Computed values

compound, symmetry, system, theory, result
Ta3Ti3Ge2, R-3, 2 + 2 superlattice, r²SCAN, density 10.45 g/cm³; mean NN distance 2.600 Å; cell parameter a 7.199 Å; length of lattice vector c 17.67 Å; average distance from Ti to its 14 nearest neighbors 2.961 Å; average distance from Ta to its 14 nearest neighbors 2.959 Å
Li4CaPbP2H2, "C2/m, #12", superlattice period 2 + 2, r²SCAN, average distance from Pb to its 17 nearest neighbors 3.203 Å; average distance from Ca to its 17 nearest neighbors 3.082 Å